Crystal  Space group  System  Method  DOS at EF [states/(eV atom)]
Pt  Fm3̄m, No. 225  free-standing 1.48 nm diameter [100] nanowire, 45 atoms in one repeat length  RPBE on rescaled PBEsol geometries  2.53
CoSi  P2₁3, No. 198  randomly placed Si vacancies, starting from ferromagnetic order, with defects on 6% of silicon positions, or 3.1 out of 100 sites in the crystal  DFT-PBEsol  0.69